Simulation summary

crystal, case, theory, remark, result
"strained Si(001)-2x1:H (−1.5% in-plane, negative for compression)", "reaction SiH4(g) + H* → SiH3* + H2(g) (exchange with a surface group; the molecule's Si atom gives one of its own H atoms to the leaving group, and takes the surface's) at a surface Si atom, in-plane supercell area 2.29 nm²", transition-state theory on rev-vdW-DF2//r2SCAN+rVV10, not checked against measurements, "log10 r (r in s⁻¹ per free site), from the gas phase at 1 Torr and 400 °C -10.3; log10 r (r in s⁻¹ per free site), from the gas phase at 1 Torr and 600 °C -6.6; log10 r (r in s⁻¹ per free site), from the gas phase at 1 Torr and 800 °C -4.2; log10 r (r in s⁻¹ per free site), from the gas phase at 1 Torr and 1000 °C -2.5"
(101)-oriented SiO2 in the alpha-cristobalite phase with 4.9 surface F atoms per nm², "etch step (*O)3SiF + CF2(g) → (*O)2SiF-CF2-*O (CF2 inserting into the Si-O back bond), A_cell = 1.63 nm²", transition-state theory on rev-vdW-DF2//r2SCAN+rVV10, r2SCAN+rVV10 missed its lab check on barriers, log₁₀ of the barrier-crossing rate (s⁻¹ per free site) from the gas phase at 25 °C and 1 Torr -5.1; log₁₀ of the barrier-crossing rate (s⁻¹ per free site) from the gas phase at 250 °C and 1 Torr -2.5; log₁₀ of the barrier-crossing rate (s⁻¹ per free site) from the gas phase at 600 °C and 1 Torr -1.0; log10 of the rate constant in s⁻¹ for reaction from the adsorbed state at 25 °C 2.1; log10 of the rate constant in s⁻¹ for reaction from the adsorbed state at 250 °C 5.6